{"formula": "hydroxylated h-La₂O₃(0001) with 10.0 OH nm⁻²", "case": "surface O atom (bonded to 5 La; 3.4 Å below the adsorbate-free surface's top heavy atom) beside the adsorbed product of the step O-H* + O-AlMe2* → (O)2AlMe* + CH4 (earlier: AlMe3 monomer binds at O-H and loses Me as CH4), adsorption density 0.83 nm⁻²", "xc": "PBEsol ΔSCF on r2SCAN+rVV10 geometries", "remark": "its lab check passed, but had no case like this; one of several forms of this termination; the surface is metastable, as it has a lower form; the substrate's O line converged slowly; the product may have lower forms; a little less sure, as it converged slowly", "O 1s relative binding energy (substrate line set to zero) [eV]": -0.45}